Simulation summary

Calculations on orthorhombic intermetallic Ac3MgIr (space group #62) with r2SCAN+rVV10 yield a net magnetic moment of 0.00 μB/atom. With DFT-r2SCAN, we obtain for cubic Be3AsN (space group #221) a net magnetic moment of 0.00 μB/atom. Calculations on HfSnO3 (space group P21/c) with DFT-r2SCAN yield a net magnetic moment of 0.00 μB/atom. Calculations on tetragonal intermetallic MoNi4Cu2Tl (space group #119) with DFT-r2SCAN yield a net magnetic moment of 0.00 μB/atom. Calculations on tetragonal LiCu2PSe4 (space group #82) with DFT-PBEsol yield a net magnetic moment of 0.00 μB/atom. With r2SCAN+rVV10, we obtain for zinc-blende MgS a net magnetic moment of 0.00 μB/atom. With DFT-r2SCAN, we obtain for W3PtC2 (space group P-6m2) a net magnetic moment of 0.00 μB/atom. Calculations on cubic Ti2MoSi (titanium molybdenum silicide) (space group #216) with DFT-r2SCAN yield a net magnetic moment of 0.05 μB/atom. With r2SCAN+rVV10, we obtain for rhombohedral Ba7Cd2Te8 (barium cadmium telluride) (space group #166) a net magnetic moment of 0.00 μB/atom. With DFT-r2SCAN, we obtain for hexagonal MoTe (molybdenum telluride) (space group #176) a net magnetic moment of 0.00 μB/atom. With DFT-r2SCAN, we obtain for Sr2Ru3O8 (space group C2/m) a net magnetic moment of 0.00 μB/atom. Calculations on LuScMg4Rh4 (space group Amm2) with DFT-r2SCAN yield a net magnetic moment of 0.00 μB/atom. Calculations on NiZnP (space group P4/nmm) with DFT-r2SCAN yield a net magnetic moment of 0.00 μB/atom. Calculations on orthorhombic RbKBa4SbAsO2 (space group #51) with r2SCAN+rVV10 yield a net magnetic moment of 0.00 μB/atom. Calculations on orthorhombic intermetallic YPd5Ag2Hg2 (space group #65) with DFT-r2SCAN yield a net magnetic moment of 0.00 μB/atom. Calculations on orthorhombic Zr4Ge3As4Te (space group #25) with DFT-r2SCAN yield a net magnetic moment of 0.00 μB/atom. With DFT-r2SCAN, we obtain for tetragonal Nd11Se8S8 (space group #81) (remark: 4f moments left out) a net magnetic moment of 0.00 μB/atom. With DFT-r2SCAN, we obtain for RuPd7Si4 (space group P-43m) a net magnetic moment of 0.00 μB/atom. Calculations on monoclinic Ti5V4C6 (titanium vanadium carbide) (space group #11) with DFT-r2SCAN yield a net magnetic moment of 0.00 μB/atom. With r2SCANh, we obtain for tetragonal Ag8NbP7N16 (space group #81) a net magnetic moment of 0.00 μB/atom. Calculations on monoclinic Lu6Y6Ni2CuGa3Ge6 (space group #6) with DFT-r2SCAN (remark: the magnetic order is undecided) yield a net magnetic moment of 0.03 μB/atom. With DFT-r2SCAN, we obtain for trigonal Ti4C2Bi2O (space group #164) a net magnetic moment of 0.00 μB/atom. Calculations on Hf2Ta4Os2Rh5Sb5Te2 (space group C2) with DFT-r2SCAN yield a net magnetic moment of 0.00 μB/atom. With r2SCAN+rVV10, we obtain for monoclinic Li6Bi7Te14 (lithium bismuth telluride) (space group #10) a net magnetic moment of 0.00 μB/atom. Calculations on triclinic Tb6PtI10 (terbium platinum iodide) (space group #2) with r2SCAN+rVV10 (remark: 4f moments left out) yield a net magnetic moment of 0.00 μB/atom. Calculations on tetragonal Mg2Sc3S5 (magnesium scandium sulfide) (space group #139) with r2SCAN+rVV10 yield a net magnetic moment of 0.00 μB/atom. Calculations on hexagonal Er3RhB4 (erbium rhodium boride) (space group #187) with DFT-r2SCAN (remark: 4f moments left out) yield a net magnetic moment of 0.00 μB/atom. Calculations on tetragonal SrCu2SiS4 (space group #121) with HSE06+D3 yield a net magnetic moment of 0.00 μB/atom. Calculations on trigonal Be4AlSi2C4N (space group #156) with DFT-r2SCAN yield a net magnetic moment of 0.00 μB/atom. Calculations on Sr2La2Sc2GeSiO12 (space group R3) with DFT-r2SCAN yield a net magnetic moment of 0.00 μB/atom. With DFT-PBEsol, we obtain for trigonal Mg3Sb2 (magnesium antimonide) (space group #157) a net magnetic moment of 0.00 μB/atom. Calculations on orthorhombic BaLuYSn2Se (space group #59) with r2SCAN+rVV10 yield a net magnetic moment of 0.00 μB/atom.